Calculated properties

## Cs₃Pb₂F₇ in I4/mmm
r2SCAN results
r2SCAN gap without the coupling: 3.56 eV

## Sr₂Cu₂CoO₂S₂ in I4/mmm
HSE06 results
calculated band gap: 2.63 eV

## Y2Cu2Sn in Cmmm
r2SCAN results
wavelength (dip in reflectance): 530 nm
reflectance (dip in reflectance): 43 %

## Mn₃Ni in P6₃/mmc
r2SCAN results
elastic constant (C11): 217 GPa
elastic constant (C12): 89.5 GPa
elastic constant (C13): 42.5 GPa
elastic constant (C33): 240 GPa
elastic constant (C44): 53.0 GPa

## YInBi2 in P4/mmm
HSE06 results
calculated band gap: 0.00 eV

## NbGe in P2₁2₁2₁
r2SCAN results
states at the Fermi level per eV per atom of its element (Nb 4d): 0.50
states at the Fermi level per eV per atom of its element (Ge 4s): 0.010
states at the Fermi level per eV per atom of its element (Ge 4p): 0.12

## La₂HfPt₄Ge₃ in P-4m2
r2SCAN results
states at Fermi level with spin-orbit coupling: 0.65 per eV per atom

## C₁₂H₁₀O₂S₂ in P2₁/c
r2SCAN+rVV10 results
nearest neighbours (C–H): 1.08 Å
nearest neighbours (C–O): 1.23 Å
nearest neighbours (C–C): 1.38 Å
nearest neighbours (C–S): 1.70 Å

## CoRhSb₂ in Pnnm
r2SCAN results
mean spins with what they induce (Co): 0.70 μB

## V3Rh2Pt in P4/mmm
r2SCAN results
volume: 13.7 Å³/atom

## Cs₂V₂O(PO₄)₂ in P-1
r2SCAN+U results
calculated band gap: 2.36 eV

## BaSrAgSn in F-43m
r2SCAN results
electrons per atom (filled shells, Sn 5p): 4.0
band centre from the Fermi level (filled shells, Sn 5p): -0.86 eV

## SrNi₂ in C2/m
r2SCAN results
permittivity at 633 nm (ε1): -1.9
permittivity at 633 nm (ε2): 15

## Ba₂CoPtO₆ in P-3m1
r2SCAN+U results
density: 7.31 g/cm³

## Nb3Ni2Si in Fd-3m
r2SCAN results
states at the Fermi level: 0.71 per eV per atom

## TlFeI3 in Pnma
r2SCAN+U+rVV10 results
energy above hull: 0.0 meV/atom
density: 6.31 g/cm³
formation energy with spin-orbit coupling: -0.510 eV/atom

## YAl₃ in P6₃/mmc
r2SCAN results
nearest neighbours (Al–Al): 2.73 Å
nearest neighbours (Y–Al): 2.96 Å

## Zr₃NbAl₂ in P-3m1
r2SCAN results
volume: 19.7 Å³/atom

## TbScSb in P4/nmm
r2SCAN+rVV10 results
electrons per atom (filled shells, Sb 5p): 3.8
band centre from the Fermi level (filled shells, Sb 5p): -3.21 eV

## Rh₂Se₃ in P-31c
r2SCAN results
interband ε2 (0.5 eV): 35
interband ε2 (0.75 eV): 33
interband ε2 (1 eV): 29
interband ε2 (1.25 eV): 23
interband ε2 (1.5 eV): 22
interband ε2 (2 eV): 17

## MgIn₈ in I4/mmm
r2SCAN results
bulk modulus: 44 GPa

## WMo₁₁ in Immm
r2SCAN results
interband ε2 (0.5 eV): 18
interband ε2 (0.75 eV): 20
interband ε2 (1 eV): 21
interband ε2 (1.25 eV): 19
interband ε2 (1.5 eV): 21
interband ε2 (2 eV): 30

## BiMnO₄ in I4₁/a
r2SCAN+U results
hole mass (in the ab plane): 2.3 m_e
hole mass (along c): 1.5 m_e

## Li2ThGeSe4 in P2/m
r2SCAN shifted to the HSE06 gap results
refractive index at long wavelengths: 2.87
electronic permittivity: 8.25
refractive index at 589 nm: 3.24
birefringence at long wavelengths: 0.250
birefringence at 589 nm: 0.379
onset of direct absorption at 1 per μm: 2.44 eV